harmonic transition-state theory on rev-vdW-DF2 predicts that the reaction Rh(acac)(cod)* → Rh(cyclo[CH2CH2CHCHCH2CHCHCH])(acac)* + H* on Rh(211) (acac: acetylacetonate, cod: 1,5-cyclooctadiene) (remark: this method missed its lab check on barriers) has a log10(k1/s⁻¹), forward step, T = 200 °C of 8.7, a log10(k1/s⁻¹), forward step, T = 300 °C of 9.5, a log10(k1/s⁻¹), forward step, T = 400 °C of 10.1, a log₁₀(k_−1/s⁻¹), reverse step, per site with θ = 1 for each reacting adsorbate, T = 300 °C of -4.9 and a log₁₀ of the surface reaction probability per collision from the gas phase at 300 °C of 0.0.
harmonic transition-state theory on r2SCAN+rVV10//rev-vdW-DF2 gives the reaction Mo(C6H6)* → Mo(cyclo[CCHCHCHCHCH])* + H* on Si-terminated tetragonal MoSi2(112) precovered with 9.7 Si per nm² (1.24 nm² cell) (remark: the same calculation in rev-vdW-DF2 missed its lab check on clean surfaces' barriers; the surface itself rearranges; the layer rearranges into a lower form than its reference; the layer has a lower arrangement that the search missed; the barrier may be far too high, as the path may not begin at the reactant's lowest pose; counts from the reactant's rearranged layer; the top may be too high, as its layer is in a higher form than the reactant's; the barrier may be too low, as DFT didn't follow the whole path) a log10(k1/s⁻¹), forward step, T = 200 °C of -9.6, a log10(k1/s⁻¹), forward step, T = 300 °C of -5.4, a log10(k1/s⁻¹), forward step, T = 400 °C of -2.4 and a log₁₀(k_−1/s⁻¹), reverse step, per site with θ = 1 for each reacting adsorbate, T = 300 °C of -1.7.
harmonic transition-state theory on rev-vdW-DF2 predicts that the reaction COH* → CO* + H* on Ru(0001) (remark: this method missed its lab check on barriers) has a log10(k1/s⁻¹), forward step, T = 200 °C of 3.8, a log10(k1/s⁻¹), forward step, T = 300 °C of 5.3, a log10(k1/s⁻¹), forward step, T = 400 °C of 6.5 and a log₁₀(k_−1/s⁻¹), reverse step, per site with θ = 1 for each reacting adsorbate, T = 300 °C of -2.2.
harmonic transition-state theory on optB88-vdW//rev-vdW-DF2 gives the surface reaction CH2CHCH(ads) + O(ads) → CH2CHC(ads) + OH(ads) on Ir(111) (remark: the same calculation in rev-vdW-DF2 missed its lab check on barriers) a 200 °C forward rate constant per site at unit coverages, log10(k/s⁻¹) of 0.0, a 300 °C forward rate constant per site at unit coverages, log10(k/s⁻¹) of 2.3, a 400 °C forward rate constant per site at unit coverages, log10(k/s⁻¹) of 4.0 and a log₁₀(k_−1/s⁻¹), reverse step, per site with θ = 1 for each reacting adsorbate, T = 300 °C of 3.1.
harmonic transition-state theory on RPBE//rev-vdW-DF2 predicts that Nb–ring bond cleavage on Si-terminated NbSi2(10-12) (Nb(cyclo[CCHCHCHCH])(CO)4* → Nb(CO)4* + cyclo[CCHCHCHCH]*) (remark: the surface itself rearranges) has a log10(k1/s⁻¹), forward step, T = 200 °C of 10.4, a log10(k1/s⁻¹), forward step, T = 300 °C of 11.3, a log10(k1/s⁻¹), forward step, T = 400 °C of 12.0 and a log₁₀(k_−1/s⁻¹), reverse step, per site with θ = 1 for each reacting adsorbate, T = 300 °C of 0.0.
harmonic transition-state theory on optB88-vdW//rev-vdW-DF2 predicts that CH3C(O)O* → CH2C(O)O* + H* on Mo(110) (remark: the same calculation in rev-vdW-DF2 missed its lab check on barriers) has a log10(k1/s⁻¹), forward step, T = 200 °C of 6.2, a log10(k1/s⁻¹), forward step, T = 300 °C of 7.4, a log10(k1/s⁻¹), forward step, T = 400 °C of 8.2 and a log₁₀(k_−1/s⁻¹), reverse step, per site with θ = 1 for each reacting adsorbate, T = 300 °C of 4.8.
harmonic transition-state theory on RPBE//rev-vdW-DF2 predicts that the reaction N2* → 2 N* on Al-terminated θ-CuAl2(001) (remark: the surface itself rearranges; the reactant is unbound in this method, so this means little) has a log10(k1/s⁻¹), forward step, T = 200 °C of 5.0, a log10(k1/s⁻¹), forward step, T = 300 °C of 6.4 and a log10(k1/s⁻¹), forward step, T = 400 °C of 7.4.
harmonic transition-state theory on RPBE//rev-vdW-DF2 gives the reaction Ti(N(CH3)2)* → Ti* + N(CH3)2* on Si-terminated C54-TiSi2(111) (remark: the saddle has no imaginary mode on a rigid slab; the surface itself rearranges) a log10(k1/s⁻¹), forward step, T = 200 °C of -4.2, a log10(k1/s⁻¹), forward step, T = 300 °C of -1.5, a log10(k1/s⁻¹), forward step, T = 400 °C of 0.4 and a log₁₀(k_−1/s⁻¹), reverse step, per site with θ = 1 for each reacting adsorbate, T = 300 °C of 7.4.
harmonic transition-state theory on r2SCAN+rVV10//rev-vdW-DF2 gives the reaction SiHF3* → SiHF2* + F* on Si-terminated MnP-type RhSi(011) (axes b < a < c) (remark: the same calculation in rev-vdW-DF2 missed its lab check on barriers; only an estimate, as no saddle converged) a log10(k1/s⁻¹), forward step, T = 200 °C of 13.0, a log10(k1/s⁻¹), forward step, T = 300 °C of 12.8, a log10(k1/s⁻¹), forward step, T = 400 °C of 12.5, a log₁₀(k_−1/s⁻¹), reverse step, per site with θ = 1 for each reacting adsorbate, T = 300 °C of 3.3 and a log₁₀ of the surface reaction probability per collision from the gas phase at 300 °C of -0.3.
harmonic transition-state theory on r2SCAN+rVV10//rev-vdW-DF2 predicts that the surface reaction N(CH3)2(ads) + O(ads) → CH3NCH2(ads) + OH(ads) on Cu(111) (remark: the same calculation in rev-vdW-DF2 missed its lab check on barriers) has a 200 °C forward rate constant per site at unit coverages, log10(k/s⁻¹) of 4.5, a 300 °C forward rate constant per site at unit coverages, log10(k/s⁻¹) of 6.1, a 400 °C forward rate constant per site at unit coverages, log10(k/s⁻¹) of 7.2 and a log₁₀(k_−1/s⁻¹), reverse step, per site with θ = 1 for each reacting adsorbate, T = 300 °C of 1.9.
harmonic transition-state theory on r2SCAN+rVV10//rev-vdW-DF2 predicts that the reaction cyclo[C(CH2CH3)(SiH3)CHCHCHCH]* → cyclo[C(CH2CH3)(SiH2)CHCHCHCH]* + H* on Si-terminated CoSi2(111) (remark: the same calculation in rev-vdW-DF2 missed its lab check on barriers) has a log10(k1/s⁻¹), forward step, T = 200 °C of 10.0, a log10(k1/s⁻¹), forward step, T = 300 °C of 10.0, a log10(k1/s⁻¹), forward step, T = 400 °C of 9.9, a log₁₀(k_−1/s⁻¹), reverse step, per site with θ = 1 for each reacting adsorbate, T = 300 °C of -2.5 and a log₁₀ of the surface reaction probability per collision from the gas phase at 300 °C of -2.1.
harmonic transition-state theory on r2SCAN+rVV10//rev-vdW-DF2 gives the reaction Ti(CH3CH(CH2)CH3)F3* + H* → TiF3* + CH3CH(CH3)CH3* on Al-terminated γ-TiAl(110) (remark: the same calculation in rev-vdW-DF2 missed its lab check on barriers; a much lower path may exist; the slab's lower magnetic state isn't used) a 200 °C forward rate constant per site at unit coverages, log10(k/s⁻¹) of -0.5, a 300 °C forward rate constant per site at unit coverages, log10(k/s⁻¹) of 2.0 and a 400 °C forward rate constant per site at unit coverages, log10(k/s⁻¹) of 3.7.
harmonic transition-state theory on r2SCAN+rVV10//rev-vdW-DF2 gives the reaction Al(acac)(CH3)* → Al(acac)* + CH3* on Al/Ni-terminated NiAl(110) (acac: acetylacetonate) (remark: the same calculation in rev-vdW-DF2 missed its lab check on barriers) a log10(k1/s⁻¹), forward step, T = 200 °C of 3.0, a log10(k1/s⁻¹), forward step, T = 300 °C of 4.6, a log10(k1/s⁻¹), forward step, T = 400 °C of 5.7 and a log₁₀(k_−1/s⁻¹), reverse step, per site with θ = 1 for each reacting adsorbate, T = 300 °C of 8.7.
harmonic transition-state theory on optB88-vdW//rev-vdW-DF2 predicts that the elementary step *BO → *B + *O on the Al/Sc-terminated (111) surface of Al3Sc (remark: the same calculation in rev-vdW-DF2 missed its lab check on barriers; the saddle has no imaginary mode on a rigid slab; the surface itself rearranges) has a log10(k1/s⁻¹), forward step, T = 200 °C of 7.5, a log10(k1/s⁻¹), forward step, T = 300 °C of 8.4 and a log10(k1/s⁻¹), forward step, T = 400 °C of 9.0.
harmonic transition-state theory on RPBE//rev-vdW-DF2 gives the surface reaction CCHCH(O)CH2CC(ads) + O(ads) → CCCH2CH(O)CC(ads) + OH(ads) on W(110) a 200 °C forward rate constant per site at unit coverages, log10(k/s⁻¹) of -5.7, a 300 °C forward rate constant per site at unit coverages, log10(k/s⁻¹) of -2.3, a 400 °C forward rate constant per site at unit coverages, log10(k/s⁻¹) of 0.1 and a log₁₀(k_−1/s⁻¹), reverse step, per site with θ = 1 for each reacting adsorbate, T = 300 °C of 7.5.
harmonic transition-state theory on optB88-vdW//rev-vdW-DF2 gives CH3N* dissociation to CH2N* + H* on the IrAl(110) surface exposing both Al and Ir (remark: the same calculation in rev-vdW-DF2 missed its lab check on barriers) a log10(k1/s⁻¹), forward step, T = 200 °C of 4.6, a log10(k1/s⁻¹), forward step, T = 300 °C of 6.0, a log10(k1/s⁻¹), forward step, T = 400 °C of 7.0 and a log₁₀(k_−1/s⁻¹), reverse step, per site with θ = 1 for each reacting adsorbate, T = 300 °C of 3.2.
harmonic transition-state theory on r2SCAN+rVV10//rev-vdW-DF2 predicts that the reaction Ti(CH3CH(CH2)CH3)CpCl2* + H* → TiCpCl2* + CH3CH(CH3)CH3* on Al-terminated Al3Ti(110) (remark: the same calculation in rev-vdW-DF2 missed its lab check on barriers) has a 200 °C forward rate constant per site at unit coverages, log10(k/s⁻¹) of 4.2, a 300 °C forward rate constant per site at unit coverages, log10(k/s⁻¹) of 5.8 and a 400 °C forward rate constant per site at unit coverages, log10(k/s⁻¹) of 6.9.
harmonic transition-state theory on optB88-vdW//rev-vdW-DF2 gives SiH3N(CH3)2* dissociation to SiH2N(CH3)2* + H* over the Ru/Si-terminated CsCl-type RuSi(110) slab (remark: the same calculation in rev-vdW-DF2 missed its lab check on barriers; the saddle has no imaginary mode on a rigid slab; it probably has a faster way to split) a log10(k1/s⁻¹), forward step, T = 200 °C of 12.3, a log10(k1/s⁻¹), forward step, T = 300 °C of 12.4, a log10(k1/s⁻¹), forward step, T = 400 °C of 12.5, a log₁₀(k_−1/s⁻¹), reverse step, per site with θ = 1 for each reacting adsorbate, T = 300 °C of 11.0 and a log₁₀ of the surface reaction probability per collision from the gas phase at 300 °C of 0.0.
harmonic transition-state theory on rev-vdW-DF2 gives CH3C(C)C(CH2)CH2* → CH2CCH2* + CH3CC* on Al-terminated RuAl(100) (remark: this method missed its lab check on barriers) a log10(k1/s⁻¹), forward step, T = 200 °C of -3.5, a log10(k1/s⁻¹), forward step, T = 300 °C of -0.5, a log10(k1/s⁻¹), forward step, T = 400 °C of 1.6 and a log₁₀(k_−1/s⁻¹), reverse step, per site with θ = 1 for each reacting adsorbate, T = 300 °C of 2.6.
harmonic transition-state theory on r2SCAN+rVV10//rev-vdW-DF2 predicts that the reaction Ti(N(CH3)2)3(Cp)* + H* → Ti(N(CH3)2)3* + CpH* on N/Ti-terminated TiN(100) (remark: the same calculation in rev-vdW-DF2 missed its lab check on barriers; the path may rise further; a lower path, on which other bonds change too, may exist; only an estimate, as no saddle converged) has a 200 °C forward rate constant per site at unit coverages, log10(k/s⁻¹) of -8.6, a 300 °C forward rate constant per site at unit coverages, log10(k/s⁻¹) of -4.7, a 400 °C forward rate constant per site at unit coverages, log10(k/s⁻¹) of -1.9 and a log₁₀(k_−1/s⁻¹), reverse step, per site with θ = 1 for each reacting adsorbate, T = 300 °C of -13.2.
harmonic transition-state theory on RPBE//rev-vdW-DF2 predicts that the reaction SiH2N(CH3)2* → SiHN(CH3)2* + H* on Si-terminated TaSi2(10-12) has a log10(k1/s⁻¹), forward step, T = 200 °C of 9.0, a log10(k1/s⁻¹), forward step, T = 300 °C of 9.8, a log10(k1/s⁻¹), forward step, T = 400 °C of 10.3 and a log₁₀(k_−1/s⁻¹), reverse step, per site with θ = 1 for each reacting adsorbate, T = 300 °C of 10.4.
harmonic transition-state theory on RPBE//rev-vdW-DF2 predicts that the surface reaction NH3(ads) + O(ads) → NH2(ads) + OH(ads) on Ni(111) (remark: a lower minimum lies just before the saddle) has a 200 °C forward rate constant per site at unit coverages, log10(k/s⁻¹) of 2.4, a 300 °C forward rate constant per site at unit coverages, log10(k/s⁻¹) of 4.3 and a 400 °C forward rate constant per site at unit coverages, log10(k/s⁻¹) of 5.6.
harmonic transition-state theory on r2SCAN+rVV10//rev-vdW-DF2 gives the dissociation of adsorbed OH into H and O adatoms on Si-terminated IrSi(011) (lattice constants b < a < c) (remark: the same calculation in rev-vdW-DF2 missed its lab check on barriers) a log10(k1/s⁻¹), forward step, T = 200 °C of -2.2, a log10(k1/s⁻¹), forward step, T = 300 °C of 0.4, a log10(k1/s⁻¹), forward step, T = 400 °C of 2.2 and a log₁₀(k_−1/s⁻¹), reverse step, per site with θ = 1 for each reacting adsorbate, T = 300 °C of 9.1.
harmonic transition-state theory on r2SCAN+rVV10//rev-vdW-DF2 predicts that CH3CHCH* dissociation to CH3CCH* + H* on the NiSi(111) surface exposing both Ni and Si (remark: the same calculation in rev-vdW-DF2 missed its lab check on barriers) has a log10(k1/s⁻¹), forward step, T = 200 °C of -0.1, a log10(k1/s⁻¹), forward step, T = 300 °C of 2.2, a log10(k1/s⁻¹), forward step, T = 400 °C of 3.9 and a log₁₀(k_−1/s⁻¹), reverse step, per site with θ = 1 for each reacting adsorbate, T = 300 °C of 1.1.